First-principles data

crystal & symmetry & functional & remark & energy of mixing from HfZrGe2O8 and HfZrSi2O8 in the I-4m2 structure [meV/atom] \\
\hline
ZrHfSiGeO8 & I-4m2 & HSE06 & doubtful: it includes the strain energy of another functional's geometry & 5.542 \\